First-principles data

With PBEsol, harmonic, we obtain for Y2Sc3S2 (I4/mmm) a lowest Γ-point optical phonon frequency (PBEsol, negative if imaginary) of 89 cm^-1, a highest Γ-point phonon frequency without LO-TO splitting (PBEsol) of 323 cm^-1, a lowest phonon frequency at cell-doubling q-points (PBEsol, negative if imaginary) of -70 cm^-1, a most negative imaginary-mode wavenumber calculated with the PBEsol functional (0 if none) of -70 cm^-1 and an ω_max (PBEsol phonons) of 326 cm^-1.

With r²SCAN, we obtain for ScCoAl2 (Fm-3m) a mean atomic volume of 14.7 A^3/atom.

Calculations on LiIn2SbO6 (R3) with r²SCAN yield a mean atomic volume of 11.9 A^3/atom.

Calculations on Na5NbO5 (C2/c) with r²SCAN yield a formation energy of -2.15 eV atom⁻¹.

With HSE06, we obtain for K8Li5Be7AlF30 (Pmm2) a calculated lowest direct bandgap of 8.27 eV.

Calculations on Sr5Ag6Te2 (P-3m1) with r2SCAN+rVV10 yield a net magnetization of 0.00 μ_B/atom.

Calculations on TlMnIO6 (P312) with r2SCAN+U yield a density of 5.76 g/cm³ and an energy relative to competing phases of 22 meV per atom.

With r2SCAN+rVV10 with independent particles and G0W0's gap, where absorption reaches 1 per μm, we obtain for MgTeCl6 (P-31c) (remark: by direct transitions alone, 0.11 eV above the indirect gap) an E(α = 1 μm⁻¹) of 4.92 eV.

With r2SCAN+rVV10, we obtain for LiAgTa2O6 (R3) a formation energy of -2.60 eV atom⁻¹.

Calculations on Y2O3 (R-3c) (temperature: 300) with Boltzmann equation in PET-MAD, on a structure that the potential relaxed and DFT didn't yield a coherence fraction κ_C/κ_L at room temperature (MLIP, BTE) of 2 %, a four-phonon scattering fraction for heat-carrying phonons at room temperature (BTE, MLIP) of 4 % and a mean free path above which phonons carry half of the heat at room temperature (Boltzmann transport, machine-learned potential) of 84.6 nm.

Calculations on PbF2 (P63mc) with r²SCAN yield a maximum thickness-extensional electromechanical coupling k_t² of 29.1 %, a piezoelectric charge coefficient d_33 along the direction of its maximum of 57.1 pC/N, a largest e_33 over all crystal orientations of 2.09 C/m2, a largest thin-film transverse piezoelectric coefficient e31,f of 1.40 C/m2, a maximum longitudinal piezoelectric voltage coefficient of 177.1 mV m/N and a largest ratio of the squared effective piezoelectric coefficient e31,f to the absolute permittivity of 5.9 GPa.

Calculations on OsSb2 (I4/mcm) with r²SCAN yield a density of 11.76 g/cm³, an energy relative to competing phases of 411 meV per atom, an atomisation energy per atom of 4.05 eV atom⁻¹ and a total DOS at the Fermi energy of 0.45 per eV per atom. In the lab, OsSb2 (loellingite, Pnnm) shows a density of 11.31 g/cm³.

With anisotropic Eliashberg theory in PBEsol, we obtain for Ti6AuSb (Pm-3) a T_c obtained by solving the anisotropic Eliashberg equations of 0.3 K.

With r²SCAN, we obtain for NaTaWB6 (P-6m2) a formation energy of -0.30 eV atom⁻¹.

With r²SCAN, we obtain for Ra2PdZrO6 (P-3m1) a formation energy of -2.44 eV atom⁻¹.

Calculations on Zn3WN4 (P-43m) with r²SCAN yield a DOS effective mass of electrons m_de of 3.20 m_0, a lightest principal electron mass of 1.10 m_0, an electron effective mass in the heaviest direction of 1.10 m_0, a splitting between the lowest and next conduction bands at the conduction band minimum of 0.00 eV, a m*_DOS,h of 2.52 m_0 and an effective hole mass m_h* along the direction of smallest mass of 1.13 m_0.

With r²SCAN, we obtain for Nb6GeSb (Pm-3) a mean atomic volume of 17.8 A^3/atom.

With r2SCAN+rVV10, we obtain for Sb2SiS4F4 (C2) a net magnetization of 0.00 μ_B/atom.

With at 0 K, the Pockels tensor, we obtain for WO3 (P2_1/c) a largest clamped electro-optic coefficient of 0.00 pm/V, a constant-strain n³r normalised by the permittivity along the field for the most favourable direction of 0.00 pm/V and a highest clamped EO figure of merit n³r of 0.00 pm/V.

With the Bethe-Salpeter equation (on r2SCAN's bands, from G0W0's gap), we obtain for Mg5Zn3Ta4O18 (P3) (gap: G0W0) a calculated lowest dipole-allowed excitonic transition energy (using the G_0W_0 gap) of 5.54 eV.

Calculations on Na2Ag2I (R-3m) with r2SCAN+rVV10 yield a mean atomic volume of 27.1 A^3/atom.

With HSE06, we obtain for CaGa2O2Se2 (P-3m1) a calculated band gap E_g of 3.43 eV.

With PBEsol, we obtain for Ti4AlPN2 (P-6m2) a net magnetization of 0.00 μ_B/atom.

Calculations on InAlP2S8 (P222) with rev-vdW-DF2 yield a density of 2.38 g/cm³ and an energy relative to competing phases of 69 meV per atom.

With r²SCAN, we obtain for NaPdIn4 (Pmma) a net magnetization of 0.00 μ_B/atom.

With r²SCAN, we obtain for ScNi2Zn (Fm-3m) a net magnetization of 0.00 μ_B/atom.

Calculations on Lu2PtH2Se (R3m) with r2SCAN+D3 yield a formation energy of -1.10 eV atom⁻¹.

Calculations on LaPtSi (I41md) with anisotropic Eliashberg theory in PBEsol yield a T_c obtained by solving the anisotropic Eliashberg equations of 6.2 K. In the lab, LaPtSi (I41md) shows a superconducting temperature of 3.48 K (tI12).

Calculations on Li3AuTe2 (Ibam) with HSE06 yield a formation energy of -0.89 eV atom⁻¹.

Calculations on KNaAl2Si2O8 (P-4) with a learned potential, harmonic, on a structure that the potential relaxed and DFT didn't yield a MLIP-predicted lowest ω_opt(Γ) (< 0 if imaginary) of 19 cm^-1, a ML-potential frequency of the top Gamma-point phonon excluding the LO shift of 1096 cm^-1, a lowest cell-doubling zone-boundary phonon frequency (MLIP, imaginary modes shown as negative) of -49 cm^-1, a most negative phonon frequency (MLIP, 0 if no imaginary modes) of -49 cm^-1 and a phonon ω_max (MLIP) of 1125 cm^-1.

Calculations on BaPtSe2 (P4/mbm) with HSE06 yield a calculated lowest direct bandgap of 2.37 eV.

Calculations on GeSe2 (Pna2_1) with r2SCAN+D4 yield a formation energy of -0.28 eV atom⁻¹. As measured, GeSe2 (phase not stated) has a formation enthalpy of -93.2 kJ/mol, or -0.32198 eV/atom (298.15 K).